- aqueous cleavage of the Si-O bond of Si(OH)3-OH by water (helped by H2PO4⁻), 3 extra explicit H2O, [etchant] = 1 M, associative pathway: r²SCAN-D4/SMD//B3LYP-D4 (remark: this method missed its lab check) Gibbs free energy barrier at 25 °C (largest rise from the reactants or any preceding minimum) 60.0 kJ mol⁻¹, decadic logarithm of the Eyring–Polanyi rate per bond in s⁻¹ at 25 °C with etchant at 1 mol dm⁻³ 2.3